Calculations on adsorbed cyclo-C(CH2CH3)CH2CH2CH2CH2CH on the (321) surface of molybdenum with r2SCAN+rVV10//rev-vdW-DF2 (remark: the same calculation in rev-vdW-DF2 missed its lab check on binding energies) yield a harmonic Gibbs free energy of adsorption at 10 Pa and 200 °C of -0.92 eV, a harmonic Gibbs free energy of adsorption at 10 Pa and 300 °C of -0.63 eV and a harmonic Gibbs free energy of adsorption at 10 Pa and 400 °C of -0.34 eV.
With r2SCAN+rVV10//rev-vdW-DF2, we obtain for adsorbed AlHCl2 on Rh(111) (remark: the same calculation in rev-vdW-DF2 missed its lab check on binding energies; the slab's lower magnetic state isn't used) a harmonic Gibbs free energy of adsorption at 10 Pa and 200 °C of -2.07 eV, a harmonic Gibbs free energy of adsorption at 10 Pa and 300 °C of -1.82 eV and a harmonic Gibbs free energy of adsorption at 10 Pa and 400 °C of -1.57 eV.
Calculations on adsorbed CF2CO on Ir(211) with r2SCAN+rVV10//rev-vdW-DF2 (remark: the same calculation in rev-vdW-DF2 missed its lab check on binding energies) yield a harmonic Gibbs free energy of adsorption at 10 Pa and 200 °C of -2.52 eV, a harmonic Gibbs free energy of adsorption at 10 Pa and 300 °C of -2.22 eV and a harmonic Gibbs free energy of adsorption at 10 Pa and 400 °C of -1.91 eV.
With optB88-vdW//rev-vdW-DF2, we obtain for Ru(EtCp)(dmpd) adsorbed on Ru(10-15) (dmpd: 2,4-dimethylpentadienyl) (remark: the same calculation in rev-vdW-DF2 missed its lab check on binding energies) a harmonic Gibbs free energy of adsorption at 10 Pa and 200 °C of -2.87 eV, a harmonic Gibbs free energy of adsorption at 10 Pa and 300 °C of -2.59 eV and a harmonic Gibbs free energy of adsorption at 10 Pa and 400 °C of -2.31 eV.
With RPBE//rev-vdW-DF2, we obtain for AlF adsorbed on the Al/Ni termination of NiAl(110) (remark: the same calculation in rev-vdW-DF2 missed its lab check on binding energies) a harmonic Gibbs free energy of adsorption at 10 Pa and 200 °C of -0.75 eV, a harmonic Gibbs free energy of adsorption at 10 Pa and 300 °C of -0.52 eV and a harmonic Gibbs free energy of adsorption at 10 Pa and 400 °C of -0.29 eV.
With optB88-vdW//rev-vdW-DF2, we obtain for Ti(N(CH3)2)3Cp adsorbed on Al-terminated γ-TiAl(110) (remark: the same calculation in rev-vdW-DF2 missed its lab check on binding energies) a harmonic Gibbs free energy of adsorption at 10 Pa and 200 °C of 0.46 eV, a harmonic Gibbs free energy of adsorption at 10 Pa and 300 °C of 0.79 eV and a harmonic Gibbs free energy of adsorption at 10 Pa and 400 °C of 1.11 eV.
Calculations on adsorbed Al(N(CH3)2)Br2 on the mixed Al–Sc-terminated (111) facet of Al3Sc with optB88-vdW//rev-vdW-DF2 (remark: the same calculation in rev-vdW-DF2 missed its lab check on binding energies) yield a harmonic Gibbs free energy of adsorption at 10 Pa and 200 °C of -0.70 eV, a harmonic Gibbs free energy of adsorption at 10 Pa and 300 °C of -0.41 eV and a harmonic Gibbs free energy of adsorption at 10 Pa and 400 °C of -0.12 eV.
With r2SCAN+rVV10//rev-vdW-DF2, we obtain for N2H4 adsorbed on the Hf/N termination of HfN(100) (remark: the same calculation in rev-vdW-DF2 missed its lab check on binding energies; the program warned about an electronic state) a harmonic Gibbs free energy of adsorption at 10 Pa and 200 °C of -0.30 eV, a harmonic Gibbs free energy of adsorption at 10 Pa and 300 °C of -0.05 eV and a harmonic Gibbs free energy of adsorption at 10 Pa and 400 °C of 0.21 eV.
With r2SCAN+rVV10//rev-vdW-DF2, we obtain for CH3NH2 adsorbed on the Al-terminated θ-CuAl2(001) surface (remark: the same calculation in rev-vdW-DF2 missed its lab check on binding energies) a harmonic Gibbs free energy of adsorption at 10 Pa and 200 °C of 0.02 eV, a harmonic Gibbs free energy of adsorption at 10 Pa and 300 °C of 0.26 eV and a harmonic Gibbs free energy of adsorption at 10 Pa and 400 °C of 0.50 eV.
With rev-vdW-DF2, we obtain for cyclo[CH(SiCl3)CHCHCHCH] adsorbed on Sc/Si-terminated ScSi(010) (axes c < a < b) (remark: this method missed its lab check on binding energies; some starts fell apart, so it may be short-lived) a harmonic Gibbs free energy of adsorption at 10 Pa and 200 °C of -0.59 eV, a harmonic Gibbs free energy of adsorption at 10 Pa and 300 °C of -0.31 eV and a harmonic Gibbs free energy of adsorption at 10 Pa and 400 °C of -0.03 eV.
Calculations on SiHCl3 adsorbed on Si-terminated MnP-type RhSi(011) (axes b < a < c) with r2SCAN+rVV10//rev-vdW-DF2 (remark: the same calculation in rev-vdW-DF2 missed its lab check on binding energies) yield a harmonic Gibbs free energy of adsorption at 10 Pa and 200 °C of 0.62 eV, a harmonic Gibbs free energy of adsorption at 10 Pa and 300 °C of 0.86 eV and a harmonic Gibbs free energy of adsorption at 10 Pa and 400 °C of 1.09 eV.
Calculations on AlCl adsorbed on Al-terminated RuAl(100) with optB88-vdW//rev-vdW-DF2 (remark: the same calculation in rev-vdW-DF2 missed its lab check on binding energies) yield a harmonic Gibbs free energy of adsorption at 10 Pa and 200 °C of -0.28 eV, a harmonic Gibbs free energy of adsorption at 10 Pa and 300 °C of -0.05 eV and a harmonic Gibbs free energy of adsorption at 10 Pa and 400 °C of 0.18 eV.
Calculations on CH3NC(CH3)NCH2 adsorption on Ru/Si-terminated CsCl-type RuSi(110) with RPBE//rev-vdW-DF2 (remark: the same calculation in rev-vdW-DF2 missed its lab check on binding energies) yield a harmonic Gibbs free energy of adsorption at 10 Pa and 200 °C of 0.55 eV, a harmonic Gibbs free energy of adsorption at 10 Pa and 300 °C of 0.86 eV and a harmonic Gibbs free energy of adsorption at 10 Pa and 400 °C of 1.16 eV.
With optB88-vdW//rev-vdW-DF2, we obtain for cyclo[CH(SiCl3)CHCHCHCH] adsorbed on Ni/Si-terminated NiSi(010) (axes b < a < c) (remark: the same calculation in rev-vdW-DF2 missed its lab check on binding energies) a harmonic Gibbs free energy of adsorption at 10 Pa and 200 °C of -0.75 eV, a harmonic Gibbs free energy of adsorption at 10 Pa and 300 °C of -0.44 eV and a harmonic Gibbs free energy of adsorption at 10 Pa and 400 °C of -0.12 eV.
With rev-vdW-DF2, we obtain for AlH3(N(CH3)3) adsorbed on Al/Co-terminated CoAl(110) (remark: this method missed its lab check on binding energies) a harmonic Gibbs free energy of adsorption at 10 Pa and 200 °C of -2.14 eV, a harmonic Gibbs free energy of adsorption at 10 Pa and 300 °C of -1.88 eV and a harmonic Gibbs free energy of adsorption at 10 Pa and 400 °C of -1.62 eV.
Calculations on adsorbed N(CH3)3 on Pt(111) with r2SCAN+rVV10//rev-vdW-DF2 (remark: the same calculation in rev-vdW-DF2 missed its lab check on binding energies) yield a harmonic Gibbs free energy of adsorption at 10 Pa and 200 °C of -0.40 eV, a harmonic Gibbs free energy of adsorption at 10 Pa and 300 °C of -0.14 eV and a harmonic Gibbs free energy of adsorption at 10 Pa and 400 °C of 0.12 eV.
With r2SCAN+rVV10//rev-vdW-DF2, we obtain for MoOCl adsorbed on the Si-terminated Mo3Si(110) surface (remark: the same calculation in rev-vdW-DF2 missed its lab check on binding energies) a harmonic Gibbs free energy of adsorption at 10 Pa and 200 °C of -3.65 eV, a harmonic Gibbs free energy of adsorption at 10 Pa and 300 °C of -3.36 eV and a harmonic Gibbs free energy of adsorption at 10 Pa and 400 °C of -3.07 eV.
Calculations on adsorbed WO2Cl2 on W(110) with optB88-vdW//rev-vdW-DF2 (remark: the same calculation in rev-vdW-DF2 missed its lab check on binding energies; a pose with a barely broken bond is lower; some starts fell apart, so it may be short-lived) yield a harmonic Gibbs free energy of adsorption at 10 Pa and 200 °C of -2.67 eV, a harmonic Gibbs free energy of adsorption at 10 Pa and 300 °C of -2.39 eV and a harmonic Gibbs free energy of adsorption at 10 Pa and 400 °C of -2.11 eV.
Calculations on surface-bound SiO on (10-11)-oriented hexagonal MoSi2 with silicon termination with r2SCAN+rVV10//rev-vdW-DF2 (remark: the same calculation in rev-vdW-DF2 missed its lab check on binding energies) yield a harmonic Gibbs free energy of adsorption at 10 Pa and 200 °C of -1.82 eV, a harmonic Gibbs free energy of adsorption at 10 Pa and 300 °C of -1.57 eV and a harmonic Gibbs free energy of adsorption at 10 Pa and 400 °C of -1.33 eV.
With optB88-vdW//rev-vdW-DF2, we obtain for SiHI3 adsorbed on the Si-terminated CoSi2(111) surface (remark: the same calculation in rev-vdW-DF2 missed its lab check on binding energies) a harmonic Gibbs free energy of adsorption at 10 Pa and 200 °C of 0.55 eV, a harmonic Gibbs free energy of adsorption at 10 Pa and 300 °C of 0.82 eV and a harmonic Gibbs free energy of adsorption at 10 Pa and 400 °C of 1.09 eV.
With RPBE//rev-vdW-DF2, we obtain for CH3NCH2 adsorbed on Si-terminated TiSi(210) (axes b < c < a) (remark: the same calculation in rev-vdW-DF2 missed its lab check on binding energies) a harmonic Gibbs free energy of adsorption at 10 Pa and 200 °C of 0.72 eV, a harmonic Gibbs free energy of adsorption at 10 Pa and 300 °C of 1.00 eV and a harmonic Gibbs free energy of adsorption at 10 Pa and 400 °C of 1.27 eV.
Calculations on CH3NCH2 on tetragonal WSi2(112) with Si termination with RPBE//rev-vdW-DF2 (remark: the same calculation in rev-vdW-DF2 missed its lab check on binding energies; the surface itself rearranges) yield a harmonic Gibbs free energy of adsorption at 10 Pa and 200 °C of 0.44 eV, a harmonic Gibbs free energy of adsorption at 10 Pa and 300 °C of 0.71 eV and a harmonic Gibbs free energy of adsorption at 10 Pa and 400 °C of 0.98 eV.
Calculations on CH3Cl adsorbed on the Al-terminated Al3Ta(110) surface with rev-vdW-DF2 (remark: this method missed its lab check on binding energies) yield a harmonic Gibbs free energy of adsorption at 10 Pa and 200 °C of 0.69 eV, a harmonic Gibbs free energy of adsorption at 10 Pa and 300 °C of 0.89 eV and a harmonic Gibbs free energy of adsorption at 10 Pa and 400 °C of 1.09 eV.
With rev-vdW-DF2, we obtain for Al(CH3CH(CH2)CH3)2Cl on Al-terminated Al3Ti(110) (remark: this method missed its lab check on binding energies; some starts fell apart, so it may be short-lived) a harmonic Gibbs free energy of adsorption at 10 Pa and 200 °C of -0.01 eV, a harmonic Gibbs free energy of adsorption at 10 Pa and 300 °C of 0.29 eV and a harmonic Gibbs free energy of adsorption at 10 Pa and 400 °C of 0.59 eV.